Calculated properties

Compound & Case & Theory & Remark & Result \\
\hline
crystalline Al/a-HfSiO$_{4}$ interface, with 4.5 interfacial O atoms per nm² & - & DFT-r2SCAN & a learned potential made the glass; this method failed its lab check & EWF 3.814 eV \\
ZnS0.4375Se0.375Te0.1875/Zn0.6875Mg0.3125S0.8125Te0.1875 on MgS(001) & - & HSE06 + spin-orbit coupling & - & CBO (Zn$_{0.6875}$Mg$_{0.3125}$S$_{0.8125}$Te$_{0.1875}$ − ZnS$_{0.4375}$Se$_{0.375}$Te$_{0.1875}$) 0.015 eV; VBO (ZnS$_{0.4375}$Se$_{0.375}$Te$_{0.1875}$ − Zn$_{0.6875}$Mg$_{0.3125}$S$_{0.8125}$Te$_{0.1875}$) 0.381 eV; computed band gap of ZnS$_{0.4375}$Se$_{0.375}$Te$_{0.1875}$ 2.231 eV; computed band gap of Zn$_{0.6875}$Mg$_{0.3125}$S$_{0.8125}$Te$_{0.1875}$ 2.628 eV \\
Li(110) on KBr(110) (rock salt structure) & - & r²SCAN+rVV10 & - & interfacial separation 2.62 Å \\
LaGe contact on 3C-SiC(001) & - & r²SCAN with HSE06 band edges & this method failed its lab check & n-type Schottky barrier 0.54 eV; p-type Schottky barrier 1.68 eV \\
hexagonal Ti(10$\bar{1}$1)/orthorhombic BaTiO$_{3}$(100) & - & r²SCAN+rVV10 & this method failed a lab check: work of separation & W$_{sep}$ 3.34 J m⁻² \\
orthorhombic CaZrO$_{3}$(010)/cubic Pd(100) & - & r²SCAN+rVV10 & this method missed its lab check & optical dielectric constant of the film along the surface normal 4.23 \\
orthorhombic BaPd(010)/orthorhombic SrCaGe(001) & - & r²SCAN+rVV10 & this method failed a lab check: work of separation & W$_{sep}$ 0.74 J m⁻² \\
Si→Al substitution at the CoSi$_{2}$(001)/Si(001) interface (7-fold coordination model) & 1.69×10¹⁴ cm⁻² & DFT-HSE06 & another sort of site lies lower; an idealized interface; the same calculation in r2SCAN failed its lab check & Φ$_{Bn}$ 0.72 eV; valence-band Schottky barrier 0.43 eV \\
orthorhombic Rb$_{2}$Se$_{3}$(010)/cubic AlAs(100) heterojunction & - & r²SCAN+rVV10 with HSE06 band edges & - & VBO (Rb$_{2}$Se$_{3}$ − AlAs) -0.20 eV; CBO (Rb$_{2}$Se$_{3}$ − AlAs) -0.64 eV \\
β-Al0.75Ga1.25O3/β-Al0.25In0.25Ga1.5O3 on β-Ga2O3(010) & - & a dielectric-dependent hybrid + spin-orbit coupling & - & CBO (β-Al$_{0.25}$In$_{0.25}$Ga$_{1.5}$O$_{3}$ − β-Al$_{0.75}$Ga$_{1.25}$O$_{3}$) -0.757 eV; computed band gap of β-Al$_{0.75}$Ga$_{1.25}$O$_{3}$ 5.781 eV; computed band gap of β-Al$_{0.25}$In$_{0.25}$Ga$_{1.5}$O$_{3}$ 5.016 eV \\
orthorhombic Ba$_{2}$ZnBi$_{2}$(010)/cubic In$_{2}$O$_{3}$(100) & - & r²SCAN+rVV10 & - & smallest cross-interface atomic separation 2.19 Å \\
tetragonal CuGaTe$_{2}$(110)/cubic InAs(110) heterojunction & - & r²SCAN+rVV10 with dielectric-dependent hybrid r²SCAN band edges & - & VBO (CuGaTe$_{2}$ − InAs) 0.32 eV \\
AlNb on amorphous HfO2 & - & DFT-r2SCAN & a learned potential made the glass; this method failed a lab check: effective work function on HfO₂ & EWF 3.642 eV \\
LaRu$_{2}$ contact on GaSb(110) & - & DFT-r2SCAN & - & interfacial energy γ -0.92 J m⁻² \\
cubic FeNi$_{3}$(110)/hexagonal AlN(11$\bar{2}$0) & - & r²SCAN+rVV10 & this method failed a lab check: work of separation & W$_{sep}$ 2.42 J m⁻² \\
a-Ta$_{0.9}$Al$_{0.1}$O$_{2.4}$/4H-SiC gate stack & - & dielectric-dependent PBE0 & a learned potential made the glass & computed forbidden gap width of the dielectric 5.747 eV \\